Calculated properties

r²SCAN+rVV10, for the best-conducting or the mean polarisation predicts that Bi2ZnSr (I4/mmm, no. 139) (remark: above a zero of ε1 at 1.58 eV that is too damped to count) has a lowest plasmon resonance energy (max-conductivity or avg. polarization) of 12.62 eV.
r²SCAN, for the best-conducting or the mean polarisation gives B2 tin monotelluride a lowest plasmon resonance energy (max-conductivity or avg. polarization) of 15.54 eV.
r²SCAN+rVV10, for the best-conducting or the mean polarisation predicts that KZr$_{3}$AsS$_{4}$ (Pmma) (wavelength: 633, thickness: 10) (remark: above a zero of ε1 at 0.90 eV that is too damped to count) has a lowest plasmon resonance energy (max-conductivity or avg. polarization) of 12.75 eV.
r²SCAN+rVV10, for the best-conducting or the mean polarisation gives PtCuIn$_{3}$Sn (R3m) a lowest plasmon resonance energy (max-conductivity or avg. polarization) of 13.14 eV.
r²SCAN, for the best-conducting or the mean polarisation gives Mg$_{2}$PdSi (F$\bar{4}$3m) a lowest plasmon resonance energy (max-conductivity or avg. polarization) of 14.81 eV.
r²SCAN+rVV10, for the best-conducting or the mean polarisation gives Ba2SnBi2 (Immm) (remark: above a zero of ε1 at 0.60 eV that is too damped to count) a lowest plasmon resonance energy (max-conductivity or avg. polarization) of 10.05 eV.
r²SCAN+rVV10, for the best-conducting or the mean polarisation gives Sc2SbO2 (I4/mmm) a lowest plasmon resonance energy (max-conductivity or avg. polarization) of 1.98 eV.
r²SCAN+D4, for the best-conducting or the mean polarisation predicts that Zr$_{2}$Se$_{3}$ (R$\bar{3}$m) has a lowest plasmon resonance energy (max-conductivity or avg. polarization) of 19.04 eV.
r²SCAN, for the best-conducting or the mean polarisation predicts that KLi$_{3}$Au$_{2}$ (P4/nmm) has a lowest plasmon resonance energy (max-conductivity or avg. polarization) of 5.98 eV.
r²SCAN+rVV10, for the best-conducting or the mean polarisation predicts that PtZnSn (F$\bar{4}$3m) (remark: above a zero of ε1 at 2.76 eV that is too damped to count) has a lowest plasmon resonance energy (max-conductivity or avg. polarization) of 14.85 eV.
r²SCAN, for the best-conducting or the mean polarisation gives Sr$_{2}$Ca$_{2}$Hg (I4/mmm) a lowest plasmon resonance energy (max-conductivity or avg. polarization) of 3.99 eV.
r²SCAN, for the best-conducting or the mean polarisation predicts that ScIr$_{3}$B$_{2}$ (P6/mmm) (remark: above a zero of ε1 at 0.73 eV that is too damped to count) has a lowest plasmon resonance energy (max-conductivity or avg. polarization) of 11.00 eV.
r²SCAN+rVV10, for the best-conducting or the mean polarisation gives Hg$_{3}$I (I4/mmm) (remark: above a zero of ε1 at 0.75 eV that is too damped to count) a lowest plasmon resonance energy (max-conductivity or avg. polarization) of 10.70 eV.
PBEsol, for the best-conducting or the mean polarisation gives SrAu$_{2}$ (P6/mmm) (wavelength: 633, thickness: 10) a lowest plasmon resonance energy (max-conductivity or avg. polarization) of 2.62 eV.
r²SCAN, for the best-conducting or the mean polarisation gives Li3Zn (R-3m) a lowest plasmon resonance energy (max-conductivity or avg. polarization) of 2.89 eV.
r²SCAN+rVV10, for the best-conducting or the mean polarisation gives CoSe2Cl2 (P2/m) (wavelength: 2000, thickness: 10) a lowest plasmon resonance energy (max-conductivity or avg. polarization) of 22.11 eV.
r²SCAN+rVV10, for the best-conducting or the mean polarisation gives Y$_{2}$Co$_{2}$I (P6$_{3}$/mmc) a lowest plasmon resonance energy (max-conductivity or avg. polarization) of 14.73 eV.
r²SCAN+rVV10, for the best-conducting or the mean polarisation predicts that Rb$_{2}$Cd$_{3}$SnBi$_{4}$ (P$\bar{4}$m2) (remark: above a zero of ε1 at 0.31 eV that is too damped to count) has a lowest plasmon resonance energy (max-conductivity or avg. polarization) of 10.11 eV.
r²SCAN+rVV10, for the best-conducting or the mean polarisation gives LiC$_{8}$ (R3m) a lowest plasmon resonance energy (max-conductivity or avg. polarization) of 2.41 eV.
r²SCAN+rVV10, for the best-conducting or the mean polarisation predicts that Ca$_{6}$Tl$_{5}$F$_{2}$ (I4/mmm) (wavelength: 633, thickness: 10) has a lowest plasmon resonance energy (max-conductivity or avg. polarization) of 7.02 eV.
r²SCAN, for the best-conducting or the mean polarisation predicts that AlI5 (P63/mcm) has a lowest plasmon resonance energy (max-conductivity or avg. polarization) of 2.70 eV.
r²SCAN+rVV10, for the best-conducting or the mean polarisation predicts that hafnium tritelluride (HfTe$_{3}$) (P2$_{1}$/m) has a lowest plasmon resonance energy (max-conductivity or avg. polarization) of 17.88 eV.
r²SCAN, for the best-conducting or the mean polarisation gives Rh5Zn2In33Ga4 (P4) (wavelength: 633, thickness: 10) a lowest plasmon resonance energy (max-conductivity or avg. polarization) of 12.16 eV.
r²SCAN, for the best-conducting or the mean polarisation predicts that TiTa$_{4}$C$_{5}$ (I4/mmm) (remark: above a zero of ε1 at 2.36 eV that is too damped to count) has a lowest plasmon resonance energy (max-conductivity or avg. polarization) of 23.61 eV.